{"formula": "ZnCdSeTe", "sg": "No. 156", "case": "(0001) in-plane biaxial strain of -3%", "xc": "DFT-HSE06", "calculated band gap [eV]": 0.93}